First-principles data

non-crystalline In–Ga–Zn oxide with [In]:[Ga]:[Zn] = 1:3:2, O atom (bonded to 2 In and 1 Zn; 2.74 Å from the defect) at an O vacancy (charge 0; the missing O was bonded to 1 In, 1 Ga and 1 Zn; nearest metals Zn at 1.7 Å, In at 2.0 Å, Ga at 2.6 Å, Zn at 3.2 Å and Ga at 3.6 Å)
functional: DFT-r2SCAN
remark: such values missed their lab check; a learned potential made the glass
quadrupole coupling C_Q of ¹⁷O: 4.03 MHz
field-gradient asymmetry η: 0.48

amorphous Ga-Zn oxide (Ga:Zn = 1:1), O atom (bonded to 2 Ga and 1 Zn; 3.48 Å from the defect) at an O vacancy (charge +2; the missing O was bonded to 2 Ga and 2 Zn; nearest metals Ga at 1.8 Å, Ga at 2.4 Å, Zn at 2.5 Å, Zn at 2.8 Å and Zn at 2.8 Å)
functional: HSE06 on r2SCAN geometries
remark: such values missed their lab check; a learned potential made the glass; includes a lasting rearrangement of the glass
quadrupole coupling C_Q of ¹⁷O: 4.58 MHz

amorphous In-Ga oxide (In:Ga = 3:1), O atom (bonded to 2 In and 1 Ga; to 3 In and 1 Ga without the defect; 2.60 Å from the defect) at an O vacancy holding one H (charge +1; as H on metal; the missing O was bonded to 2 In and 1 Ga; nearest metals Ga at 1.8 Å, In at 2.6 Å, In at 2.6 Å, Ga at 2.9 Å and In at 3.6 Å)
functional: HSE06 on r2SCAN geometries
remark: such values missed their lab check; a learned potential made the glass
quadrupole coupling C_Q of ¹⁷O: 4.36 MHz

amorphous indium-zinc oxide (1:3 In:Zn), O atom (bonded to 1 In and 3 Zn at 1.95 to 2.25 Å), pristine, quenched model 3
functional: r2SCAN with semicore states
remark: such values missed their lab check; a learned potential made the glass
quadrupole coupling C_Q of ¹⁷O: -1.11 MHz

non-crystalline InGaZnO₄ formed by cooling at 270 kelvin per picosecond, O atom (bonded to 2 In, 1 Ga and 1 Zn; 2.61 Å from the defect) at an O vacancy (charge +2; the missing O was bonded to 3 In and 1 Ga; nearest metals In at 2.2 Å, In at 2.3 Å, Ga at 2.3 Å, In at 2.7 Å and In at 3.4 Å)
functional: DFT-r2SCAN
remark: such values missed their lab check; a learned potential made the glass; the structure isn't a minimum in HSE06
quadrupole coupling C_Q of ¹⁷O: -1.10 MHz
field-gradient asymmetry η: 0.53

amorphous indium-zinc oxide (1:1 In:Zn), O atom (bonded to 4 In; 2.58 Å from the defect) at an O vacancy (charge 0; the missing O was bonded to 3 In and 1 Zn; nearest metals Zn at 1.9 Å, In at 2.1 Å, In at 2.2 Å, In at 2.7 Å and Zn at 3.3 Å)
functional: LAK on r2SCAN geometries
remark: such values missed their lab check; a learned potential made the glass; the structure isn't a minimum in HSE06; it may ionize in a larger cell
quadrupole coupling C_Q of ¹⁷O: 2.97 MHz

non-crystalline In–Ga–Zn oxide with [In]:[Ga]:[Zn] = 2:1:1, O atom (bonded to 2 In and 2 Zn; to 1 In and 3 Zn without the defect; 3.72 Å from the defect) at an O vacancy holding one H (charge +1; as H on metal; the missing O was bonded to 1 In, 1 Ga and 1 Zn; nearest metals Zn at 1.7 Å, In at 2.1 Å, Ga at 2.5 Å, Ga at 3.0 Å and Zn at 3.6 Å)
functional: HSE06 on r2SCAN geometries
remark: such values missed their lab check; a learned potential made the glass; includes a lasting rearrangement of the glass
quadrupole coupling C_Q of ¹⁷O: 1.68 MHz

amorphous In-Ga-Zn oxide (In:Ga:Zn = 1:4:1), O atom (bonded to 1 In and 2 Ga at 1.81 to 2.10 Å), defect-free, quenched sample 1
functional: HSE06 on r2SCAN geometries
remark: such values missed their lab check; a learned potential made the glass
quadrupole coupling C_Q of ¹⁷O: 5.84 MHz

amorphous gallium-zinc oxide (1:2 Ga:Zn), O atom (neighbours Zn at 1.86 Å (which has 3 O), Ga at 1.87 Å (4 O), Ga at 1.97 Å (4 O); 2.21 Å from the defect) at an O vacancy (charge +2; the missing O was bonded to 1 Ga and 3 Zn; nearest metals Ga at 2.1 Å, Zn at 2.2 Å, Zn at 2.4 Å, Zn at 3.1 Å and Zn at 3.1 Å)
functional: HSE06 on r2SCAN geometries
remark: such values missed their lab check; a learned potential made the glass; the sign means little, as η is near 1
quadrupole coupling C_Q of ¹⁷O: 5.23 MHz
field-gradient asymmetry η: 0.94

amorphous indium-gallium oxide (1:5 In:Ga), O atom (bonded to 2 In and 2 Ga; 2.41 Å from the defect) at an O vacancy (charge 0; the missing O was bonded to 1 In and 3 Ga; nearest metals Ga at 1.3 Å, In at 2.2 Å, Ga at 2.4 Å, Ga at 3.0 Å and In at 3.5 Å)
functional: DFT-r2SCAN
remark: such values missed their lab check; a learned potential made the glass
quadrupole coupling C_Q of ¹⁷O: -2.22 MHz
field-gradient asymmetry η: 0.48

non-crystalline In–Ga–Zn oxide with [In]:[Ga]:[Zn] = 2:1:3, O atom (neighbours Zn at 1.96 Å (which has 4 O), In at 2.05 Å (4 O), Zn at 2.13 Å (5 O), In at 2.15 Å (6 O); 3.6 Å from the defect) at an O vacancy holding one H (charge -1; as H on metal; the missing O was bonded to 1 In and 2 Zn; nearest metals Zn at 1.9 Å, Zn at 2.2 Å, In at 2.4 Å, In at 2.8 Å and Zn at 3.1 Å)
functional: LAK on r2SCAN geometries
remark: such values missed their lab check; a learned potential made the glass; it may ionize in a larger cell; metals trap two of the electrons, and in HSE06 such forms are almost never as stable as charge +1
quadrupole coupling C_Q of ¹⁷O: 2.72 MHz
field-gradient asymmetry η: 0.59

amorphous form of In₂O₃, O atom (bonded to 4 In; 3.13 Å from the defect) at an O vacancy holding two H (charge +2; as one H on metal and a hydroxyl; the missing O was bonded to 4 In; nearest metals In at 1.9 Å, In at 2.2 Å, In at 2.3 Å, In at 2.5 Å and In at 3.7 Å)
functional: DFT-r2SCAN
remark: such values missed their lab check; a learned potential made the glass
quadrupole coupling C_Q of ¹⁷O: -2.10 MHz
field-gradient asymmetry η: 0.50

non-crystalline In–Ga–Zn oxide with [In]:[Ga]:[Zn] = 2:1:2, O atom (neighbours In at 2.13 Å (which has 5 O), In at 2.20 Å (6 O), In at 2.22 Å (5 O), In at 2.52 Å (6 O); 2.34 Å from the defect) at an O vacancy (charge +2; the missing O was bonded to 3 In and 1 Zn; nearest metals In at 2.1 Å, Zn at 2.1 Å, In at 2.3 Å, In at 2.7 Å and In at 3.3 Å)
functional: LAK on r2SCAN geometries
remark: such values missed their lab check; a learned potential made the glass
quadrupole coupling C_Q of ¹⁷O: 3.93 MHz
field-gradient asymmetry η: 0.34

non-crystalline In–Ga–Zn oxide with [In]:[Ga]:[Zn] = 3:2:1, O atom (bonded to 3 In; 3.07 Å from the defect) at an O vacancy holding two H (charge 0; as two H on metals; the missing O was bonded to 2 In, 1 Ga and 1 Zn; nearest metals Zn at 1.9 Å, Ga at 2.1 Å, In at 2.5 Å, In at 3.1 Å and In at 3.6 Å)
functional: LAK on r2SCAN geometries
remark: such values missed their lab check; a learned potential made the glass
quadrupole coupling C_Q of ¹⁷O: 4.21 MHz

amorphous indium-zinc oxide (1:2 In:Zn), O atom (bonded to 1 In and 3 Zn; 2.98 Å from the defect) at an O vacancy (charge +2; the missing O was bonded to 2 In and 2 Zn; nearest metals In at 2.2 Å, Zn at 2.3 Å, Zn at 2.4 Å, In at 2.6 Å and Zn at 3.4 Å)
functional: DFT-r2SCAN
remark: such values missed their lab check; a learned potential made the glass; includes a lasting rearrangement of the glass
quadrupole coupling C_Q of ¹⁷O: -3.69 MHz
field-gradient asymmetry η: 0.49

non-crystalline In–Ga–Zn oxide with [In]:[Ga]:[Zn] = 10:1:1, O atom (bonded to 3 In and 1 Ga at 1.87 to 2.43 Å), pristine, quenched model 2
functional: r2SCAN with semicore states
remark: such values missed their lab check; a learned potential made the glass
quadrupole coupling C_Q of ¹⁷O: 4.05 MHz

non-crystalline In–Ga–Zn oxide with [In]:[Ga]:[Zn] = 2:2:1, O atom (bonded to 2 In and 2 Ga; to 1 In and 2 Ga without the defect; 2.69 Å from the defect) at interstitial H (charge -1; as H on metal; nearest metals Ga at 1.7 Å, Zn at 1.7 Å, In at 3.0 Å, Ga at 3.0 Å and In at 3.2 Å)
functional: DFT-r2SCAN
remark: such values missed their lab check; a learned potential made the glass; usually not the lowest form at this charge; includes a lasting rearrangement of the glass
quadrupole coupling C_Q of ¹⁷O: 3.07 MHz
field-gradient asymmetry η: 0.64

non-crystalline In–Ga–Zn oxide with [In]:[Ga]:[Zn] = 4:2:3, O atom (bonded to 2 In and 2 Zn; 2.54 Å from the defect) at an O vacancy holding one H (charge -1; as H on metal; the missing O was bonded to 1 In, 1 Ga and 1 Zn; nearest metals Ga at 1.4 Å, In at 1.8 Å, Zn at 2.2 Å, In at 3.2 Å and Zn at 3.3 Å)
functional: LAK on r2SCAN geometries
remark: such values missed their lab check; a learned potential made the glass; it may ionize in a larger cell; metals trap two of the electrons, and in HSE06 such forms are almost never as stable as charge +1
quadrupole coupling C_Q of ¹⁷O: 2.39 MHz